Calculated properties

At the revPBE+D3 level, AlN (aluminium nitride) (under uniaxial strain of -4.5% in the [11-20] direction) (remark: doubtful: it includes the strain energy of another functional's geometry) shows an energy relative to the unstrained cell of 11.88 meV/atom.
According to DFT (r2SCAN), LuNi5 (space group P6/mmm) (under uniaxial strain of +2% in the [1-100] direction) has a magnetic moment of 0.32 μB per atom.
At the DFT-PBEsol level, NbCo2Pt (space group P4/mmm) (under uniaxial strain of +1% in the [110] direction) shows a lattice constant a of 3.804 Å, a lattice constant c of 3.567 Å, a density of 13.06 g/cm³, a mean distance to the nearest neighbour of 2.607 Å, a shortest distance from Pt to its first shell of neighbours of 2.607 Å and a longest distance from Pt to its first shell of neighbours of 2.705 Å.
According to PBE0@PBE, ZnI2O6 (space group P2_1) ((001) in-plane biaxial strain of -0.75%) has a computed smallest direct gap of 5.601 eV.
According to DFT-PBE, MoOS (space group F-43m) has a formation energy of -0.61 eV per atom.
According to MACE-MPA-0 (machine-learned potential), ordered Ti2In0.5Al0.5C (space group P-6m2) has an elastic constant C44 of 78.76 GPa.
As measured, unstrained YTaO4 (phase not stated) has a density of 7.5 g/cm³ (Nb-activated phosphor). According to DFT-PBE, YTaO4 (yttrium orthotantalate) (space group P2_1) ((010) in-plane biaxial strain of +0.5%) has a lattice constant a of 5.226 Å, a lattice constant b of 5.204 Å, a lattice constant c of 5.455 Å, a density of 7.546 g/cm³, a mean distance to the nearest neighbour of 2.045 Å and a shortest distance from Ta to its first shell of neighbours of 1.957 Å.
At the DFT-PBEsol level, WMo2GeSi5 (space group Cm) shows a density of states within about 0.2 eV of the Fermi level of 0.097 states/eV per atom.
According to PET-OMat-S (machine-learned potential), ordered Zr0.5Ti0.5TaSi2 (space group Pmmm) (at 3 gigapascals) has a volume of 15.8 Å³ per atom.
At the vdW-DF-cx level, LiTi3S6 (space group P-3m1) ((0001) in-plane biaxial strain of +3%) shows a density of states within about 0.2 eV of the Fermi level of 0.446 states/eV per atom.
According to mBJ, Nowotny–Juza lithium zinc phosphide has a hole mass (harmonic mean over directions) of 0.313 m_e.
At the AM05 level, ordered Sr0.5Ca0.5WO3 (space group P4/mmm) shows a density of states within about 0.2 eV of the Fermi level of 0.307 states/eV per atom.
At the DFT-PBE level, GdPt2AgZn2 (space group Imm2) ((001) in-plane biaxial strain of +1.2%) shows a volume of 17.9 Å³ per atom.
According to PBE+U, SrFe2Ta2O9 (space group Cmc2_1) has a formation energy of -2.80 eV per atom.
According to DFT-PBE, ordered Ga0.2Al0.8Sb (space group Cm) ((100) in-plane biaxial strain of +2.4%) has a volume of 31.2 Å³ per atom.
At the GLLB-SC level, Mg3ZnF8 (space group Cmmm) shows an electron effective mass of 0.70 electron masses.
According to GFN1-xTB (tight binding), Al3PAs2 (space group Imm2) has a volume of 21.5 Å³ per atom.
In the lab, ScLaO3 (perovskite, Pnma) shows a density of 5.786 g/cm³ (from unit-cell volume). At the DFT-PBE level, ScLaO3 (space group R3c) shows a density of 5.609 g/cm³, a mean distance to the nearest neighbour of 2.149 Å, a lattice constant a of 5.787 Å, a lattice constant c of 14.20 Å and a mean distance from the La site to its 6 nearest neighbours of 2.511 Å.
At the PET-OMat-S (machine-learned potential) level, Nb3Ti2Ge3 (space group P6_3/mcm) shows an elastic constant C44 of 27.29 GPa.
At the SCAN level, NiZnInBi (space group P3m1) shows a density of states within about 0.2 eV of the Fermi level of 0.373 states/eV per atom and a mean Fermi velocity of 8.219 10⁵ m/s.
At the GFN1-xTB (tight binding) level, ordered Ga0.75Al0.25P0.75As0.25 (space group R3m) ((11-20) in-plane biaxial strain of -4.5%) shows an energy relative to the unstrained cell of 39.79 meV/atom and a mean in-plane stress, positive in tension of -6.511 GPa.
At the DFT (r2SCAN) level, Na2BiSbO6 (space group R3) shows an electron effective mass of 0.45 electron masses.
According to DFT-PBEsol, ordered Sn0.5Ge0.1Si0.4 (space group R3m) (under biaxial strain of +2% in the (11-20) plane, other dimensions fixed) has a mean distance to the nearest neighbour of 2.584 Å, a shortest distance from Ge to its first shell of neighbours of 2.448 Å and a longest distance from Ge to its first shell of neighbours of 2.568 Å.
In experiments on unstrained ZnS (8H, P63mc), the band gap is 3.83 eV. According to DFT (LDA), 8H-ZnS (space group P63mc) (+2% biaxial strain in the (0001) plane) has a computed band gap of 1.78 eV.
According to HSE06@PBE, a two-dimensional structure of GeSe (germanium(II) selenide) (in-plane uniaxial ε = +1.6%, ⊥ shortest lattice translation, other dimensions kept constant) (remark: doubtful) has an electron affinity of 3.61 eV.
According to LDA (VWN), ordered Hg0.5Zn0.5S (space group P3m1) (remark: doubtful: the gap is so narrow that the bands may be inverted) has a hole mass (harmonic mean over directions) of 0.129 m_e.
At the DFT-PBEsol level, Ca3Cu2FeO6 (space group P4/mmm) shows a lattice constant a of 3.822 Å, a lattice constant c of 9.518 Å, a density of 4.767 g/cm³, a mean distance to the nearest neighbour of 2.045 Å, a shortest distance from Cu to its first shell of neighbours of 1.911 Å and a longest distance from Cu to its first shell of neighbours of 1.911 Å.
According to PET-MAD-S 1.6 (machine-learned potential), NbMo (space group Pm-3m) (remark: without LO-TO splitting) has a highest zone-center phonon of 206 cm⁻¹.
According to DFT-PBEsol, Ti2Ta2Co5Ni (space group P4mm) (under uniaxial strain of -1% in the [001] direction) has a lattice constant a of 3.021 Å, a lattice constant c of 13.85 Å, a density of 10.65 g/cm³, a mean distance to the nearest neighbour of 2.522 Å, a shortest distance from Ni to its first shell of neighbours of 2.468 Å and a longest distance from Ni to its first shell of neighbours of 2.527 Å.
According to revPBE, rock-salt PbTe (space group Fm-3m) (+2% uniaxial strain along [001]) has an energy relative to the unstrained cell of 3.848 meV/atom and a uniaxial stress, positive in tension of 1.640 GPa.
According to PET-OMAD-S+D3(BJ) (machine-learned potential), HfPtSe4 (space group P2/m) has a volume of 20.7 Å³ per atom.
At the DFT-PBE level, ordered Hf0.5Zr0.5O2 (space group Pc) (under uniaxial strain of -0.5% in the [100] direction) shows a computed band gap of 3.81 eV.